Compound	Space group	Case	Theory	Result	expt.
Fe5Ni4	I4/mmm	(301) surface	DFT (r2SCAN)	E_ads(O) from r2SCAN -0.946 eV	-
V3TiC2As2	P3m1, No. 156	-	DFT (PBEsol)	formation enthalpy -0.73 eV/atom	-
Cu3SbSe4	P-43m, No. 215	-	DFT (r2SCAN)	ρ_calc 5.76 g/cm3; formation energy with respect to competing phases -4 meV/atom; cohesive energy 3.27 eV/atom; DOS(EF) 0.26 per eV per atom	Cu3SbSe4 (I-42m): density 6 g/cm³ (298 K, pycnometric)
Zn2Rh3Ti	Cmmm, No. 65	-	DFT (r2SCAN)	formation enthalpy -0.74 eV/atom	-
(101)-oriented AlFe2B2 MAB phase surface	-	-	DFT (r2SCAN)	WF 4.85 eV	-
(10-4)-oriented Ga5Ag2Mg4 surface	P2/m, No. 10	-	DFT (r2SCAN)	WF 4.17 eV	-
La2O2Se	P-3m1, No. 164	-	hybrid DFT (HSE06)	calculated minimum direct band gap 3.60 eV; calculated SOC-corrected band gap 3.20 eV; ρ_calc 6.26 g/cm3; formation energy with respect to competing phases -111 meV/atom	-
SmFe2Co2B	Cmm2	face: (0 0 1)	r2SCAN, with faces that a learned potential relaxed and DFT didn't	E_form of a 5 nm particle from MLFF-relaxed slabs not re-relaxed in DFT 0.049 eV/atom	-